DFT results

Within DFT-PBEsol, Au8Pb3Ge (P-4m2) (remark: doubtful: the cell and its end members may not have kept one structure) is found to have a ΔE_mix vs. Fd-3m Au2Pb and Fd-3m Au2Ge of -2.063 meV atom⁻¹.